Simulation summary

monoclinic HfO2 (space group P21/c), Ba on Hf's site next to C on O's site, charge +1, spin 1/2, on the O site with 3 Hf at a mean 2.08 Å, about C1 symmetry, nucleus: Ba with 8 O at 2.37 to 3.33 Å, part of the defect, 3.08 Å from the atom with the most spin
functional: PBEsol on HSE06 geometries
remark: this charge is never the stable one
e²qQ/h of ¹³⁷Ba: 172 MHz
∫(ρ↑ − ρ↓) dV over the atom's Voronoi cell: 0.011 electrons

outward diffusion of N at the Si-terminated TaSi2(10-12) surface, the most weakly bound atom of an adsorbed layer of 4.9 N atoms/nm² (5 per cell), with the others left on the surface, from its most stable site up to 2.15 Å deep to that on the surface
functional: rev-vdW-DF2 + harmonic transition-state theory
remark: not checked against measurements
common logarithm of the first-order rate constant (s⁻¹) at 200 °C: 8.0
common logarithm of the first-order rate constant (s⁻¹) at 300 °C: 8.9
common logarithm of the first-order rate constant (s⁻¹) at 400 °C: 9.5

V_O + S near the interface of a-SiO₂ on a-InGaZnO₄, 0.3 Å into the a-SiO₂ from interface 1
functional: r²SCAN
remark: one site in one model; a metastable level in HSE06; the same calculation in HSE06 missed its lab check
+1/0 trap level above the valence band edge of amorphous InGaZnO₄: 0.28 eV

hydrogen-terminated silicon (110) surface with a single hydrogen atom on every outermost silicon atom, ordered monolayer of the alkyne C20H38 (Si-H* + R-C≡CH → Si-CH=CHR*, R = octadecyl)
functional: r2SCAN+rVV10 on rev-vdW-DF2 geometries
remark: this kind of calculation missed its lab check
most favorable packing density by energy per molecule (3.19 or 4.79): 3.19 molecules/nm²